Within r2SCAN meta-GGA, the (10-11) surface of HfNb3Al2C2 [P3m1] is found to have a surface formation energy of 2.30 J/m². Within r2SCAN+rVV10, the (150) surface of ordered Mg0.8Zn0.2Se [Cmc21] is found to have a surface formation energy of 0.56 J/m². The (01-15) surface of Ag3Sn3Se8 [R-3m] was studied in r2SCAN+rVV10, where its surface formation energy equals 0.38 J/m². Within r2SCAN meta-GGA, the (130) surface of BaPtIn2 [Cmcm] is found to have a surface formation energy of 0.68 J/m². The (010) surface of Ti3N2 [Immm] was studied in r2SCAN+rVV10, where its surface formation energy equals 2.09 J/m². Within r2SCAN meta-GGA, the (0001) surface of Al4SnC4 [P63mc] is found to have a surface formation energy of 1.21 J/m². The (170) surface of YIrZn2 [Cmcm] was studied in r2SCAN meta-GGA, where its surface formation energy equals 1.27 J/m². The (101) surface of Zr15SnO32 [P1] was studied in r2SCAN meta-GGA, where its surface formation energy equals 1.42 J/m². The (201) surface of La4AuTe3 [Cmmm] was studied in r2SCAN+rVV10, where its surface formation energy equals 0.67 J/m². Within r2SCAN+rVV10, the (0001) surface of VSe2 [P63/mmc] is found to have a surface formation energy of 0.19 J/m². Within r2SCAN meta-GGA, the (131) surface of GdZn3 [Pnma] is found to have a surface formation energy of 1.23 J/m². Within r2SCAN meta-GGA, the (151) surface of In5Sn [Cmmm] (remark: perhaps lowered by a distortion) is found to have a surface formation energy of 0.29 J/m². The (21-1) surface of CaBiTaO5 [P21/c] was studied in r2SCAN meta-GGA, where its surface formation energy equals 0.72 J/m². Within r2SCAN meta-GGA, the (100) surface of ordered Zr0.75Ti0.25Mo2O8 [C2] is found to have a surface formation energy of 0.52 J/m². Within r2SCAN meta-GGA, the (100) surface of AgZnGaSe3 [Cm] (remark: may be polar) is found to have a surface formation energy of 0.48 J/m². Within r2SCAN+rVV10, the (001) surface of Hg3BeSe4 [I-42m] is found to have a surface formation energy of 0.34 J/m². Within r2SCAN meta-GGA, the (11-1) surface of Ca7Cu16ZnS16 [C2] is found to have a surface formation energy of 0.36 J/m². The (010) surface of BiVO4 [Pbcn] was studied in r2SCAN meta-GGA, where its surface formation energy equals 0.33 J/m². Within r2SCAN meta-GGA, the (10-10) surface of NiZnSb2 [P-3m1] (NSP calculation) is found to have a surface formation energy of 0.56 J/m². The (104) surface of CaRh2Ge2 [I4/mmm] was studied in r2SCAN meta-GGA, where its surface formation energy equals 1.23 J/m². Within r2SCAN meta-GGA, the (010) surface of ZrVW [Imma] is found to have a surface formation energy of 2.56 J/m². Within r2SCAN meta-GGA, the (110) surface of Mo3B2 [P4/mbm] is found to have a surface formation energy of 3.20 J/m². The (010) surface of Mo3N2 [Immm] was studied in r2SCAN+rVV10, where its surface formation energy equals 2.23 J/m². The (221) surface of Hf2MoSi2 [P4/mbm] was studied in r2SCAN meta-GGA, where its surface formation energy equals 2.37 J/m².